Calculated properties

compound, case, theory, remark, result
"tetragonal P42/nmc ZrO2 with In and Nb substituting 6.25% and 6.25% of the cations, respectively", "unstressed, disorder represented by a single Zr28In2Nb2O64 quasirandom cell", LDA, the same calculation in r2SCAN+rVV10 missed its lab check, energy relative to the polar Pca21 phase 18.4 meV per formula unit
Ru(CH3C(CH2)C(CH2)CH2) adsorbed on Ru(10-15), -, rev-vdW-DF2, -, shortest bond from adsorbate Ru to surface Ru 2.49 Å; shortest bond from adsorbate C to surface Ru 2.14 Å; Ru-C bond length within the adsorbate 2.09 Å; longest C-C bond length within the adsorbate 1.51 Å
the reaction Al(CH3)3Cl* → Al(CH3)3* + Cl* on W(110), -, harmonic transition-state theory on r2SCAN+rVV10//rev-vdW-DF2, "the same calculation in rev-vdW-DF2 missed its lab check on barriers; a bond is so stretched that an adsorbate may be little more than its pieces; the barrier may be far too high, as the path may not begin at the reactant's lowest pose; further bonds break past the saddle", log10 of the forward rate constant in s⁻¹ (200 °C) -3.4; log10 of the forward rate constant in s⁻¹ (300 °C) -0.3; log10 of the forward rate constant in s⁻¹ (400 °C) 1.8
one Cl atom replacing one O atom in amorphous In-Ga-Zn oxide (In:Ga:Zn atomic ratio 4:1:1), "charge +1, as a chloride ion, with Cl bonded to In at 2.51 Å, In at 2.52 Å, In at 2.64 Å, In at 2.72 Å", r²SCAN, a learned potential made the glass, "highest harmonic wavenumber of the defect's atoms, with the host held 310 cm-1; Bader charge of that Cl -0.65 e"
polar orthorhombic (Pca21) HfO2 with Bi on 6.25% of the cation sites and compensating vacancies on 1.56% of the O sites, "stress-free, one quasi-random Hf30Bi2O63 cell, uniform polarization reversal with the polar and spacer layers swapping roles", r2SCAN+rVV10, not checked against measurements, "switching barrier 85.4 meV per formula unit; energy of the reversed state relative to the start, with the dopants left in place 27.4 meV per formula unit; spontaneous polarization (half the charge switched along c) 48.7 μC/cm²"
InGaZnO4 in a low-density amorphous state at 4.75 g/cm³, "In atom (neighbours O at 2.09, 2.17, 2.19, 2.32, 2.34 and 2.38 Å; nearest metal Ga at 2.99 Å; 5.09 Å from the defect) at an O vacancy holding one H (charge 0; as H on metal; the missing O was bonded to 2 In and 1 Zn; nearest metals Zn at 1.7 Å, In at 2.3 Å, In at 2.4 Å, Ga at 3.2 Å and Ga at 3.7 Å)", LAK on r2SCAN geometries, a learned potential made the glass; this form is never the stable one in HSE06, net s spin on the atom (in its PAW sphere) 0.005 electrons; net p spin on the atom (in its PAW sphere) 0.004 electrons; net d spin on the atom (in its PAW sphere) 0.001 electrons
C2H4 adsorbed on amorphous Si3N4 with 4.3 NH2 and 4.3 NH per nm², "coverage 0.86 per nm², reacted: 1 of its C on 1 Si, 1 of its C on 1 N, inserted into a surface bond, and in the surface 1 Si-N bond opened", rev-vdW-DF2//r2SCAN+rVV10, "not checked against measurements; one small patch, and a learned potential made the glass; the surface is metastable, as it has a lower form; other products may be lower", reactive adsorption energy from the gas (negative if exothermic) -0.45 eV
the reaction CH* → C* + H* on Si-terminated HfSi(210) (axes b < c < a), -, harmonic transition-state theory on RPBE//rev-vdW-DF2, the surface itself rearranges, "log10 of the backward rate constant in s⁻¹ (300 °C, per site at unit coverages) 8.9"
orthorhombic (Pca2_1) HfO2(001) ferroelectric capacitor with Ta(110) electrodes at zero bias, "8 cation planes thick, bcc Ta strained to fit the film, abrupt single-domain model, polarization counted from cubic fluorite, planes counted from the interface that the polarization points away from", r2SCAN+rVV10, not checked against measurements, mean cation Bader charge in cation plane 1 2.36 e; mean cation Bader charge in cation plane 2 2.65 e; mean cation Bader charge in cation plane 3 2.65 e; mean cation Bader charge in cation plane 4 2.65 e; mean cation Bader charge in cation plane 5 2.66 e; mean cation Bader charge in cation plane 6 2.66 e
InP, "indium-site carbon (C_{In}), neutral, off-center C, 1 unpaired electron, defect concentration 1×10²⁰ cm⁻³", PBEsol (partly with r2SCAN force constants) + T-matrix and Boltzmann transport, the same calculation in r2SCAN missed its lab check; leaves out scattering by the defect's spin or reorientation, reduction of the lattice thermal conductivity at 300 K 63 %; added thermal resistivity at 300 K 34 m K/kW
"Ge-substituted Hf0.5Zr0.5O2 (monoclinic, P21/c) with a Ge cation fraction of 18.8%", "unstressed, disorder represented by a single Hf13Zr13Ge6O64 quasirandom cell", r²SCAN, not checked against measurements; the monoclinic phase is strongly distorted, shortest edge of the pseudocubic cell 5.072 Å; middle edge of the pseudocubic cell 5.077 Å; longest edge of the pseudocubic cell 5.374 Å
gaseous Al(CH2Ph)Cl2⁺, "doublet, cation of: (benzyl)dichloroaluminium", ωB97X-D3(BJ), -, Hirshfeld charge on the Al atom 0.60 e; Hirshfeld charge on the benzyl ligand 0.65 e; Hirshfeld charge on each Cl atom -0.12 e; Hirshfeld spin population on the Al atom 0.08; Hirshfeld spin population on the benzyl ligand 0.90; Hirshfeld spin population on each Cl atom 0.01